{"compound": "an isolated pair of neutral Re and Bi atoms", "system": "lowest electronic state found, classical scattering by the repulsive part of the potential, by centre-of-mass energy", "method": "scalar-relativistic r2SCAN", "remark": "not checked against measurements", "σm at 100 eV [Å²]": 6.13, "σm at 300 eV [Å²]": 4.01, "σm at 1000 eV [Å²]": 2.35, "σm at 3000 eV [Å²]": 1.36}
{"compound": "Cl + Sn system (two neutral atoms in free space)", "system": "lowest state found, classical two-body scattering using the repulsive portion of V(R), COM collision energy", "method": "scalar-relativistic PBE0", "remark": "not checked against measurements", "σm at 100 eV [Å²]": 4.33, "σm at 300 eV [Å²]": 2.57, "σm at 1000 eV [Å²]": 1.35, "σm at 3000 eV [Å²]": 0.652}
{"compound": "single gas-phase pair of neutral S atoms", "system": "lowest state found, classical two-body scattering using the repulsive portion of V(R), COM collision energy", "method": "scalar-relativistic ωB97M-V", "remark": "not checked against measurements", "σm at 100 eV [Å²]": 3.18, "σm at 300 eV [Å²]": 1.76, "σm at 1000 eV [Å²]": 0.773, "σm at 3000 eV [Å²]": 0.327}
{"compound": "an isolated pair of neutral Rh and W atoms", "system": "lowest electronic state found, classical scattering by the repulsive part of the potential, by centre-of-mass energy", "method": "scalar-relativistic LDA", "remark": "not checked against measurements", "σm at 100 eV [Å²]": 4.69, "σm at 300 eV [Å²]": 3.23, "σm at 1000 eV [Å²]": 1.95, "σm at 3000 eV [Å²]": 1.10}
{"compound": "Cr + Pb system (two neutral atoms in free space)", "system": "lowest state found, classical two-body scattering using the repulsive portion of V(R), COM collision energy", "method": "scalar-relativistic LDA", "remark": "not checked against measurements", "σm at 100 eV [Å²]": 4.85, "σm at 300 eV [Å²]": 3.00, "σm at 1000 eV [Å²]": 1.64, "σm at 3000 eV [Å²]": 0.892}
{"compound": "Sc + Rh system (two neutral atoms in free space)", "system": "lowest state found, classical two-body scattering using the repulsive portion of V(R), COM collision energy", "method": "scalar-relativistic MP2", "remark": "not checked against measurements; far from CCSD(T), as second order isn't enough", "σm at 100 eV [Å²]": 3.63, "σm at 300 eV [Å²]": 2.37, "σm at 1000 eV [Å²]": 1.34, "σm at 3000 eV [Å²]": 0.680}
{"compound": "Ar + Br system (two neutral atoms in free space)", "system": "lowest state found, classical two-body scattering using the repulsive portion of V(R), COM collision energy", "method": "scalar-relativistic CCSD(T)", "remark": "not checked against measurements", "σm at 100 eV [Å²]": 4.10, "σm at 300 eV [Å²]": 2.40, "σm at 1000 eV [Å²]": 1.14}
{"compound": "K + Hg system (two neutral atoms in free space)", "system": "lowest state found, classical two-body scattering using the repulsive portion of V(R), COM collision energy", "method": "scalar-relativistic Hartree-Fock", "remark": "not checked against measurements", "σm at 100 eV [Å²]": 4.76, "σm at 300 eV [Å²]": 2.86, "σm at 1000 eV [Å²]": 1.55, "σm at 3000 eV [Å²]": 0.805}
{"compound": "Ti + Cr system (two neutral atoms in free space)", "system": "lowest state found, classical two-body scattering using the repulsive portion of V(R), COM collision energy", "method": "scalar-relativistic LDA", "remark": "not checked against measurements", "σm at 100 eV [Å²]": 2.78, "σm at 300 eV [Å²]": 1.76, "σm at 1000 eV [Å²]": 0.975, "σm at 3000 eV [Å²]": 0.476}
{"compound": "Cd + Hf system (two neutral atoms in free space)", "system": "lowest state found, classical two-body scattering using the repulsive portion of V(R), COM collision energy", "method": "scalar-relativistic LDA", "remark": "not checked against measurements", "σm at 100 eV [Å²]": 5.22, "σm at 300 eV [Å²]": 3.37, "σm at 1000 eV [Å²]": 1.97, "σm at 3000 eV [Å²]": 1.12}
{"compound": "Au + Tl system (two neutral atoms in free space)", "system": "lowest state found, classical two-body scattering using the repulsive portion of V(R), COM collision energy", "method": "scalar-relativistic r2SCAN", "remark": "not checked against measurements", "σm at 100 eV [Å²]": 6.19, "σm at 300 eV [Å²]": 4.11, "σm at 1000 eV [Å²]": 2.42, "σm at 3000 eV [Å²]": 1.40}
{"compound": "N + Cr system (two neutral atoms in free space)", "system": "lowest state found, classical two-body scattering using the repulsive portion of V(R), COM collision energy", "method": "scalar-relativistic PBE0", "remark": "not checked against measurements", "σm at 100 eV [Å²]": 1.87, "σm at 300 eV [Å²]": 1.13, "σm at 1000 eV [Å²]": 0.534, "σm at 3000 eV [Å²]": 0.219}
{"compound": "B + Zn system (two neutral atoms in free space)", "system": "lowest state found, classical two-body scattering using the repulsive portion of V(R), COM collision energy", "method": "scalar-relativistic CCSD(T)", "remark": "not checked against measurements", "σm at 100 eV [Å²]": 1.92, "σm at 300 eV [Å²]": 1.05, "σm at 1000 eV [Å²]": 0.472, "σm at 3000 eV [Å²]": 0.189}
{"compound": "an isolated pair of neutral V and As atoms", "system": "lowest electronic state found, classical scattering by the repulsive part of the potential, by centre-of-mass energy", "method": "scalar-relativistic CCSD(T)", "remark": "not checked against measurements", "σm at 100 eV [Å²]": 3.78, "σm at 300 eV [Å²]": 2.30, "σm at 1000 eV [Å²]": 1.16, "σm at 3000 eV [Å²]": 0.583}
{"compound": "Ni + Xe system (two neutral atoms in free space)", "system": "lowest state found, classical two-body scattering using the repulsive portion of V(R), COM collision energy", "method": "scalar-relativistic PBE0", "remark": "not checked against measurements", "σm at 100 eV [Å²]": 4.30, "σm at 300 eV [Å²]": 2.78, "σm at 1000 eV [Å²]": 1.56, "σm at 3000 eV [Å²]": 0.823}
{"compound": "Sc + Xe system (two neutral atoms in free space)", "system": "lowest state found, classical two-body scattering using the repulsive portion of V(R), COM collision energy", "method": "scalar-relativistic PBE0", "remark": "not checked against measurements", "σm at 100 eV [Å²]": 5.13, "σm at 300 eV [Å²]": 3.01, "σm at 1000 eV [Å²]": 1.49, "σm at 3000 eV [Å²]": 0.748}